RPBE//rev-vdW-DF2 predicts that the (111) surface of Rh2Si [Pnma] (outer planes as cut: Rh/Si/Si/Rh at depths of 0.0/0.1/0.3/0.9 Å, axes: 5.5 × 3.9 × 7.4 Å) (remark: not checked against measurements) has a work function of 4.7 eV.
transition-state theory on rev-vdW-DF2//r2SCAN+rVV10 predicts that the reaction [C5H13O2Si]* + Hf(MeCp)2Me(OMe) → Me* + [C5H13O2Si]Hf(MeCp)2(OMe)* (Hf(MeCp)2Me(OMe) = methoxo(methyl)bis(methylcyclopentadienyl)hafnium) at a full inhibitor layer of trimethoxy(propyl)silane (bound by Si(nPr)(OMe)3 + H* → SiC5H13O2* + CH4O; 2.5 per nm²) on a-HfO₂ (6.7 OH/nm²) (1.19 nm² cell, gas at 10 Pa) (remark: not checked against measurements; from a constrained structure, not a true saddle; one patch of a glass that a learned potential made; the final products' energy is unknown; with estimated vibrations) has a log10 of the net rate per site in s⁻¹, ignoring competing reactions (150 °C) of -37.8, a log10 of the net rate per site in s⁻¹, ignoring competing reactions (250 °C) of -31.4 and a log10 of the net rate per site in s⁻¹, ignoring competing reactions (350 °C) of -27.0.
r2SCAN-D4/SMD//B3LYP-D4 predicts that the aqueous reaction HOOCCOOH + In(OH)2(OIn(OH)2(H2O))(H2O) → In(OH)2(OC(O)(C(O)(OH)))(H2O) + In(OH)3(H2O) (undissociated molecules at 1 mol/L in pure water, no explicit solvent) (remark: checked against only a few measurements) has a Gibbs energy of reaction at 25 °C of -6.4 kJ/mol.
r²SCAN predicts that a metal with a share of the trapped electrons at an O vacancy (charge 0) in amorphous InGaZnO_x (In/Ga/Zn molar ratio 1/2/1) (remark: such values missed their lab check; a learned potential made the glass; some sites include a lasting rearrangement of the glass) has a size of the quadrupole coupling C_Q of ⁷¹Ga (mean over 19 sites where that is Ga) of 18.2 MHz, a size of the quadrupole coupling C_Q of ⁷¹Ga (lowest of 19 sites where that is Ga) of 6.2 MHz, a size of the quadrupole coupling C_Q of ⁷¹Ga (highest of 19 sites where that is Ga) of 27.6 MHz and a scatter (1σ) of the size of the quadrupole coupling C_Q of ⁷¹Ga (over 19 sites where that is Ga) of 6.2 MHz.
LDA gives the polar Pca2₁ phase of ZrO₂ with 6.25 cat.% Nd and compensating vacancies on 1.56% of O sites ((111) film at 0% biaxial strain, one quasi-random Zr30Nd2O63 cell, single domain, axis 1 the long one and 3 along the polarization as counted from fluorite) (remark: not checked against measurements) an elastic constant C11 of 373 GPa, an elastic constant C22 of 370 GPa, an elastic constant C33 of 358 GPa, an elastic constant C23 of 128 GPa, an elastic constant C13 of 127 GPa and an elastic constant C12 of 156 GPa.
r2SCAN ΔSCF on r2SCAN+rVV10 geometries gives a Zr atom (in Cl3Zr; bonded to 3 Cl, and to 4 N of the surface) of the adsorbed product of the step N-H* + ZrCl4 → N-ZrCl3* + HCl on (0001) face of beta-Si₃N₄ bearing 6.0 NH₂ and 6.0 NH species per square nanometre (coverage 0.67 per nm²) (remark: not checked against measurements; the product may have lower forms; less sure for a transition metal in a compound) an initial-state part of the Zr 3d5/2 shift (relative to Zr bonded to 4 Cl in gaseous ZrCl4) of -2.45 eV.
r2SCAN+rVV10//rev-vdW-DF2 predicts that the reaction Al(hfac)(CH3)* → Al(hfac)* + CH3* on Rh(211) (hfac: hexafluoroacetylacetonate) (remark: this method puts whole depositions too far uphill; the slab's lower magnetic state isn't used) has a reaction energy (each species adsorbed separately) of -0.42 eV.
r2SCAN+rVV10 predicts that a free-standing rutile (P42/mnm) TiO₂(101) slab with 6 cation layers (in-plane lattice relaxed, with areas as cut, bare) (remark: not checked against measurements; the k-mesh can miss a band edge) has an ionisation energy (mean of both faces) of 6.98 eV, an electron affinity (mean of both faces) of 4.58 eV and a computed band gap (counting any surface states) of 2.4 eV.
HSE06 on r2SCAN geometries gives an O atom (bonded to 3 In and 1 Zn; 3.37 Å from the defect) at an O vacancy (charge 0; the missing O was bonded to 4 In; nearest metals In at 1.9 Å, In at 2.1 Å, In at 2.2 Å, In at 2.4 Å and Zn at 3.5 Å) in amorphous indium-zinc oxide (1:1 In:Zn) (remark: such values missed their lab check; a learned potential made the glass; it may ionize in a larger cell) a quadrupole coupling C_Q of ¹⁷O of -3.29 MHz.
harmonic transition-state theory on r2SCAN+rVV10//rev-vdW-DF2 gives the cleavage of adsorbed SiCl₂I₂ into adsorbed SiClI₂ and one Cl adatom on the Si-terminated (021) face of TiSi₂ in the C49 structure (lattice constants ordered a < c < b) (remark: the same calculation in rev-vdW-DF2 missed its lab check on barriers; the surface itself rearranges; an adsorbate has partly split; a lower path, on which other bonds change too, may exist) a log10 of the backward rate constant in s⁻¹ (300 °C, per site at unit coverages) of -6.0.
PBEsol predicts that the Σ75 (7-51)[11-2] symmetric tilt grain boundary in diamond-cubic Si (remark: not checked against measurements) has a grain boundary energy of 0.430 J/m².
RPBE on rescaled rev-vdW-DF2 geometries predicts that Rh in place of one Si atom in the top plane of the Si-terminated tetragonal MoSi2(112) surface (Rh relaxes off the site) (remark: the same calculation in rev-vdW-DF2 missed its lab check on pure metals) has a substitution energy (Rh taken from solid Rh, Si returned to solid Si) of 0.54 eV and a segregation energy (from the like site 4.4 Å deep, negative if this site is favored) of -1.75 eV.